{"compound": "α-cristobalite SiO2(101) with a single-silanol surface concentration of 4.9 × 10¹⁴ cm⁻²", "system": "reaction Zn-O-H* + LaCp3 → Zn-O-La(C5H5)2* + CpH (next cycle's ligand exchange; following O-H* + ZnMe2 → O-ZnMe* + CH4 and then O-ZnMe* + H2O → O-Zn(OH)* + CH4; the grafted Zn is bonded to one O and one OH of the surface), slab area 1.63 nm² per cell", "method": "r2SCAN+rVV10", "remark": "other bonds change too", "length of the new La-O bond in the product [Å]": 2.54}